At the B2GP-PLYP-D3(BJ)//ωB97X-D3(BJ) level, the gas-phase dissociation Ti(NCO)(OMe)3 → Ti(NCO)(OMe)2 + OCH3 (remark: not checked against measurements) shows a bond dissociation energy at 0 K of 4.19 eV.
According to PBE0-D3(BJ)//ωB97X-D3(BJ), gaseous SnH2Br (name: bromodihydridotin) (remark: not checked against measurements) has a vertical ionization energy of 8.57 eV, an adiabatic ionization energy of 7.73 eV, a vertical electron affinity of 1.83 eV, an adiabatic electron affinity of 2.54 eV and an anion vertical detachment energy of 2.97 eV.
At the r²SCAN+rVV10 level, Ru self-diffusion along the coincidence interface of Ru(0001) with two sheets of graphene (graphene strained by -1% and -1% to fit a 13:16 surface-cell match at 13.9° rotation) (remark: the same calculation in r2SCAN missed its lab check; an idealized interface) shows a migration barrier of the Ru self-interstitial (along [2-1-10]) of 1.30 eV and a migration barrier of the Ru self-interstitial (along [01-10]) of 1.30 eV.
At the rev-vdW-DF2 level, solid C10H32Si6 (SMILES C[SiH]1[Si](C)(C)[Si](C)(C)[SiH](C)[Si](C)(C)[Si]1(C)C) (molecular crystal, space group P21/c, Z = 2 in the primitive cell) (remark: this method missed its lab check on differences between like compounds; this functional's sublimation energies depend on the pseudopotentials) shows a static sublimation energy (no vibrations) of 110.5 kJ/mol, a sublimation enthalpy at 298 K of 106.3 kJ/mol, an energy to separate the crystal into unrelaxed molecules of 113.9 kJ/mol and an energy change of a free molecule on relaxing from its shape in the crystal of -3.5 kJ/mol.